DFT results

bilayer of α-In2Se3-type In2S3 (fourfold side down) sliding from AbBcA BaAcB to AbBcA CbBaC stacking, anion positions in capital letters, lowest atomic plane first | rev-vdW-DF2 (remark: not checked against measurements; rough, as the gap is nearly or fully closed; a layer's own planes slip at some shifts, so it may keep its form only by symmetry) | change in the electrostatic potential offset (upper vacuum plateau minus lower): -5.1 mV | switchable out-of-plane polarization P_2D (half the absolute change in dipole per area): 0.022 pC/m
an antiparallel bilayer of HfS2 on H-MoTe2 sliding from AbA BaC to AbA CbA stacking, sites lettered from the bottom, anions in capitals, strained to a common lattice | r²SCAN+rVV10 (remark: not checked against measurements; rough, as the gap is nearly or fully closed) | change in the electrostatic potential offset (upper vacuum plateau minus lower): -59.5 mV | switchable out-of-plane polarization P_2D (half the absolute change in dipole per area): 0.264 pC/m | interlayer binding energy (in AbA CbA stacking): 19.24 meV/Å² | sliding barrier (out of AbA CbA stacking): 18.21 meV per unit cell | sliding barrier per area (out of AbA CbA stacking): 1.640 meV/Å² | interlayer sliding barrier starting from the AbA BaC configuration: 9.86 meV per unit cell
parallel H-MoTe₂ bilayer switching from AbA BcB to AbA CaC stacking by interlayer sliding, under +4% biaxial strain, stacking listed bottom to top, anions in uppercase | HSE06-D3(BJ) on r²SCAN+rVV10 geometries (remark: not checked against measurements) | change in the electrostatic potential offset (upper vacuum plateau minus lower): 140.6 mV | switchable out-of-plane polarization P_2D (half the absolute change in dipole per area): 0.622 pC/m
bilayer of WSSe (S-W-Se from the bottom) sliding from AbA BcB to AbA CaC stacking, anion positions in capital letters, lowest atomic plane first | HSE06-D3(BJ) on r²SCAN+rVV10 geometries (remark: not checked against measurements) | change in the electrostatic potential offset (upper vacuum plateau minus lower): 94.5 mV | switchable out-of-plane polarization P_2D (half the absolute change in dipole per area): 0.418 pC/m
bilayer of H-WSTe (S-W-Te from the bottom) on WSe2 sliding from AbA BaB to AbA CbC stacking, registry given bottom first, anions in caps, strained to a shared lattice constant a | HSE06-D3(BJ) on r²SCAN+rVV10 geometries (remark: not checked against measurements) | change in the electrostatic potential offset (upper vacuum plateau minus lower): -23.9 mV | switchable out-of-plane polarization P_2D (half the absolute change in dipole per area): 0.106 pC/m
parallel bilayer of ZrS2 on H-MoTe2 sliding from AbA BcA to AbA CaB stacking, registry given bottom first, anions in caps, strained to a shared lattice constant a | rev-vdW-DF2 (remark: not checked against measurements; rough, as the gap is nearly or fully closed) | change in the electrostatic potential offset (upper vacuum plateau minus lower): 22.2 mV | switchable out-of-plane polarization P_2D (half the absolute change in dipole per area): 0.098 pC/m
parallel SnS₂-on-HfS₂ heterobilayer sliding from the AbC AbC to the AbC BcA configuration, registry given bottom first, anions in caps, strained to a shared lattice constant a | HSE06-D3(BJ) on r²SCAN+rVV10 geometries (remark: not checked against measurements) | change in the electrostatic potential offset (upper vacuum plateau minus lower): -18.8 mV | switchable out-of-plane polarization P_2D (half the absolute change in dipole per area): 0.083 pC/m
antiparallel bilayer of MoSe2 on WSe2 sliding from AbA BaB to AbA CbC stacking, registry given bottom first, anions in caps, strained to a shared lattice constant a | HSE06-D3(BJ) on r²SCAN+rVV10 geometries (remark: not checked against measurements) | change in the electrostatic potential offset (upper vacuum plateau minus lower): 1.7 mV | switchable out-of-plane polarization P_2D (half the absolute change in dipole per area): 0.008 pC/m
bilayer of MoSSe (S-Mo-Se from the bottom) on MoSe2 sliding from AbA BaB to AbA CbC stacking, registry given bottom first, anions in caps, strained to a shared lattice constant a | HSE06-D3(BJ) on r²SCAN+rVV10 geometries (remark: not checked against measurements) | change in the electrostatic potential offset (upper vacuum plateau minus lower): -13.3 mV | switchable out-of-plane polarization P_2D (half the absolute change in dipole per area): 0.059 pC/m
parallel bilayer of GaS on H-MoTe2 sliding from AbA BccB to AbA CaaC stacking, registry given bottom first, anions in caps, strained to a shared lattice constant a | HSE06-D3(BJ) on r²SCAN+rVV10 geometries (remark: not checked against measurements) | change in the electrostatic potential offset (upper vacuum plateau minus lower): 46.3 mV | switchable out-of-plane polarization P_2D (half the absolute change in dipole per area): 0.205 pC/m
antiparallel HfSe₂ homobilayer switching from AbC AcB to AbC BaC stacking by interlayer sliding, under -4% biaxial strain, stacking listed bottom to top, anions in uppercase | HSE06-D3(BJ) on r²SCAN+rVV10 geometries (remark: not checked against measurements) | change in the electrostatic potential offset (upper vacuum plateau minus lower): -147.6 mV | switchable out-of-plane polarization P_2D (half the absolute change in dipole per area): 0.654 pC/m
bilayer of PtSSe (S-Pt-Se from the bottom) on H-MoTe2 sliding from AbA BaC to AbA CbA stacking, registry given bottom first, anions in caps, strained to a shared lattice constant a | HSE06-D3(BJ) on r²SCAN+rVV10 geometries (remark: not checked against measurements) | change in the electrostatic potential offset (upper vacuum plateau minus lower): -81.7 mV | switchable out-of-plane polarization P_2D (half the absolute change in dipole per area): 0.362 pC/m